DFT results

* Mo$_{5}$W$_{2}$ (space group No. 139): PET-MAD-S 1.6 (machine-learned potential) formation energy per atom 0.00 eV per atom
* ordered Cd$_{0.5}$Zn$_{0.5}$GeAs$_{2}$ (space group No. 82): HSE06 formation energy per atom -0.19 eV per atom
* LaCuO3 (space group P21/c): r2SCAN formation energy per atom -2.14 eV per atom
* CaMgTe2Mo2O12 (space group P-4): LDA (remark: doubtful: it includes the strain energy of another functional's geometry) formation energy per atom -2.27 eV per atom
* In$_{9}$Rb$_{2}$Cs (space group No. 119): r2SCAN formation energy per atom -0.26 eV per atom
* BaSrZn2Sn2 (space group P-3m1): optPBE-vdW (remark: doubtful: it includes the strain energy of another functional's geometry) formation energy per atom -0.58 eV per atom
* RuSrGe$_{3}$ (space group No. 107): r2SCAN formation energy per atom -0.42 eV per atom
* KLuO2 (space group P63/mmc): MACE-MPA-0 (machine-learned potential) formation energy per atom -2.97 eV per atom
* HfNb2Se6 (space group C2/m): HSE06+D3(BJ) (remark: doubtful: it includes the strain energy of another functional's geometry) formation energy per atom -1.07 eV per atom
* PbO2 (space group C2/m): optB86b-vdW (remark: doubtful: it includes the strain energy of another functional's geometry) formation energy per atom -1.01 eV per atom [experiment: PbO2 (plattnerite, P42/mnm): formation enthalpy -277.4 kJ/mol (298.15 K)]
* Al$_{2}$Mg$_{2}$S$_{3}$Te$_{2}$ (space group No. 164), nanosheet, 1 ML: r2SCAN+D3(BJ) formation energy per atom -1.18 eV per atom
* Nb$_{2}$Mg$_{3}$CaN$_{6}$ (space group No. 1): SevenNet-0 (machine-learned potential) formation energy per atom -1.03 eV per atom
* AlGaNP (space group No. 26): r2SCAN formation energy per atom -0.70 eV per atom
* HgGeS (space group P3m1): PET-OMat-S (machine-learned potential) formation energy per atom -0.15 eV per atom
* ordered BaSe$_{0.4}$S$_{0.4}$Te$_{0.2}$ (space group No. 8): LAK (remark: doubtful: it includes the strain energy of another functional's geometry) formation energy per atom -2.27 eV per atom
* ordered Ba$_{0.75}$Sr$_{0.25}$CaSn (space group No. 6): PET-MAD-S 1.6 (machine-learned potential) formation energy per atom -0.83 eV per atom
* BaAsF (space group No. 12): PBEsol formation energy per atom -2.29 eV per atom
* RbIrPoO6 (space group P312): PBEsol formation energy per atom -0.98 eV per atom
* Mo$_{5}$Nb$_{2}$Ti (space group No. 139): LDA (remark: doubtful: it includes the strain energy of another functional's geometry) formation energy per atom -0.11 eV per atom
* ordered In$_{0.75}$Ga$_{0.25}$P$_{0.5}$Sb$_{0.5}$ (space group No. 160): PBEsol formation energy per atom -0.13 eV per atom
* AgZnGa (space group I4mm): optB86b-vdW (remark: doubtful: it includes the strain energy of another functional's geometry) formation energy per atom 0.00 eV per atom
* Hf$_{2}$MgC (space group No. 160): PET-MAD-S 1.6 (machine-learned potential) formation energy per atom -0.56 eV per atom
* IrZrHf$_{2}$N (space group No. 63): PET-OMat-S (machine-learned potential) formation energy per atom -1.22 eV per atom
* SnLi$_{2}$S$_{2}$Se (space group No. 36): r2SCAN formation energy per atom -1.04 eV per atom
* Cs4HF2Br (space group Pmmm): rMS-RPBEl (remark: doubtful: it includes the strain energy of another functional's geometry) formation energy per atom -1.67 eV per atom
* ordered Mg$_{0.2}$Cd$_{0.8}$S (space group No. 119): rSCAN (remark: doubtful: it includes the strain energy of another functional's geometry) formation energy per atom -0.96 eV per atom
* Zn$_{2}$HgSSe$_{2}$ (space group No. 119): r2SCAN formation energy per atom -0.66 eV per atom
* TaZr$_{2}$Se$_{6}$ (space group No. 148): PET-OMat-S (machine-learned potential) (remark: doubtful: it includes the strain energy of another functional's geometry) formation energy per atom -1.15 eV per atom
* V7Co6 (space group R-3m): vdW-DF2 (remark: doubtful: it includes the strain energy of another functional's geometry) formation energy per atom -0.12 eV per atom
* Ni$_{5}$PtFe$_{2}$ (space group No. 55): PBEsol formation energy per atom -0.11 eV per atom
* Mo$_{5}$Ta$_{2}$C$_{3}$N$_{4}$ (space group No. 187): r2SCAN+SOC formation energy per atom -0.41 eV per atom
* Pb$_{3}$SrGe$_{2}$Se$_{8}$ (space group No. 5): PET-OMAD-S (machine-learned potential) formation energy per atom -0.63 eV per atom